Computed values

r2SCAN gives a carbon-for-oxygen substitution next to copper at an interstitial site in α-quartz SiO2 (charge -1, atom: C with 3 Si at 1.75 Å, part of the defect) a ground-state partial charge on carbon from Bader analysis of -2.78 e.